Calculated properties

HSE06 run on Sb3AsSe3 [R3m], -2.4% uniaxial strain along [1-100] finished: theoretical band gap Eg = 1.19 eV